Formula  System  Theory  Remark  min. Ta-N bond distance [Å]  Longest Ta-N bond distance [Å]  r(Ta_surf–Si_ads) [Å]
clean (100) facet of the cubic polymorph of TaN (distorted structure)  surface Ta atom (bonded to 5 N, and to Si of the adsorbate; 0.5 Å below the adsorbate-free surface's top heavy atom) beside intact adsorbed SiF4, 0.65 nm⁻² coverage  r2SCAN+rVV10  the thin slab distorts; the surface is metastable, as it has a lower form; partly dissociated, with a bond stretched by over 18%  2.16  2.34  2.69